Simulation summary

the elementary step SiHCl3* → SiCl3* + H* on the F-precovered (5.1 per nm²) Si-terminated IrSi(011) surface, axes b < a < c (supercell area of 1.57 nm²) was studied in harmonic transition-state theory on rev-vdW-DF2 (remark: this method missed its lab check on clean surfaces' barriers; may be too fast, as any rise to the separated fragments isn't counted), where its log10 of the forward rate constant in s⁻¹ (200 °C) equals 8.4, its log10 of the forward rate constant in s⁻¹ (300 °C) equals 9.1 and its log10 of the forward rate constant in s⁻¹ (400 °C) equals 9.5. Within rev-vdW-DF2, the surface reaction Al(CH3)2ClF_ads → Al(CH3)ClF_ads + CH3_ads at the Al/Ru-terminated (110) surface of RuAl (remark: this method puts whole depositions too far uphill; an adsorbate has partly split) is found to have a reaction energy (each species adsorbed separately) of -0.59 eV. the intermediate in the aqueous cleavage of the Ti-N bond of Ti(OOH)(OH)2-NHTi(OH)3 (a cluster model of titanium nitride in peroxide) by HF2⁻ (3 further explicit waters, etchant at 1 mol/L, a path on which the metal first binds the new group; at this point: with the bond whole and a new group other than water on the metal) was studied in B3LYP-D4/C-PCM, where its Ti-N distance (bond to the leaving group) equals 2.082 Å, its Ti-F distance (new bond) equals 1.834 Å and its angle between the new bond and the bond to the leaving group equals 87 degrees. Within rev-vdW-DF2 with HSE06 band edges, Au replacing Al in Al3YN4 [Cm] (ordered compound, not a random alloy, Wyckoff site 2a, 4 × N at d_avg = 1.96 Å, Δμ_i = 0 for every element i (relative to the pure element)) (remark: not checked against measurements) is found to have a formation energy with Fermi level in mid gap of 5.32 eV and a most stable charge with Fermi level in mid gap of -2 e. Within DFT (r2SCAN), Sb replacing W in tungsten monocarbide (WC) [P-6m2] (remark: not checked against measurements) is found to have a solution energy (against bulk Sb and bulk W) of 6.38 eV. Within PBEsol (partly with r²SCAN force constants) + T-matrix, N in an interstitial position in carbon (C) [Fd-3m] (net charge -1 e) (remark: not checked against measurements; from a small supercell, whose images affect the defect strongly) is found to have a lowest resonant phonon-scattering frequency (sharp or broad, from the scattering phase shifts) of 9.7 THz. The In PKA in ordered In0.5Ga0.5As (CuAu-ordered zinc blende, PKA bonded to 4 As, 144-atom supercell, 0 K, recoil along [-0.48 -0.73 1], 14° from the nearest bond direction, impact parameter 0.6 Å to the As atom 2.5 Å ahead, single trajectory at E_PKA = 10.9 eV) was studied in RPBE on r²SCAN geometries (remark: not checked against measurements), where its potential energy over the perfect crystal's (at the trajectory's highest frame) equals 7.96 eV. A pair made of F replacing N and As replacing N in wurtzite gallium mononitride (overall spin moment 0 μB when the defect charge is +2, 1 μB when it is +1, metastable arrangement when it is +2) was studied in DD-r²SCAN (remark: one charge is never the lowest (negative U)), where its transition level above valence band (+2/+1) equals 2.63 eV and its transition level below conduction band (+2/+1) equals 1.06 eV. N in an interstitial position in alpha-aluminum(III) oxide (charge state +3, free-carrier scattering neglected, defect concentration 1 × 10²⁰ cm⁻³) was studied in HSE06 (partly with r²SCAN force constants) + T-matrix and Boltzmann transport (remark: the same calculation in r2SCAN missed its lab check on dopants that give free carriers; the defect's scattering is probably a little low), where its mean phonon-defect scattering rate (2 THz) equals 2.0 ns⁻¹, its mean phonon-defect scattering rate (3 THz) equals 12 ns⁻¹, its mean phonon-defect scattering rate (4 THz) equals 46 ns⁻¹, its mean phonon-defect scattering rate (6 THz) equals 330 ns⁻¹, its mean phonon-defect scattering rate (8 THz) equals 270 ns⁻¹ and its mean phonon-defect scattering rate (12 THz) equals 250 ns⁻¹. AlI3 on Al/Ir-terminated IrAl(110) in the presence of preadsorbed PF3 (2.9 × 10¹⁴ cm⁻²) (supercell area of 1.02 nm²) was studied in RPBE//rev-vdW-DF2 (remark: the same calculation in rev-vdW-DF2 missed its lab check on clean surfaces; an adsorbed state may be short-lived; it may split as it lands), where its change in adsorption energy from the clean surface (positive if weaker) equals 1.23 eV. gaseous CHF2Br (name: bromodifluoromethane) was studied in binary-encounter-Bethe (BEB) theory on G0W0 levels//ωB97X-D3(BJ) (remark: not checked against measurements), where its total electron-impact ionization cross section at 12 eV equals 0.107 Å², its total electron-impact ionization cross section at 15 eV equals 0.888 Å², its total electron-impact ionization cross section at 20 eV equals 2.37 Å², its total electron-impact ionization cross section at 30 eV equals 4.91 Å², its total electron-impact ionization cross section at 50 eV equals 7.27 Å² and its total electron-impact ionization cross section at 70 eV equals 7.99 Å². An O atom (bonded to 2 In and 2 Ga; 2.36 Å from the defect) at interstitial H (charge +1; as a hydroxyl; nearest metals Ga at 2.4 Å, In at 2.6 Å, Ga at 2.7 Å, Ga at 2.7 Å and In at 3.2 Å) in amorphous InGaZnO_x (In/Ga/Zn molar ratio 3/2/1) was studied in DFT (r2SCAN) (remark: not checked against measurements; a learned potential made the glass; without the cell's charged background, about 0.2 eV higher per unit of positive charge; with the core hole its sign may differ), where its initial-state O 1s binding-energy shift (relative to its element's mean in the defect-free film) equals -0.10 eV and its initial-state O 1s binding-energy shift (relative to the same atom without the defect) equals 0.08 eV.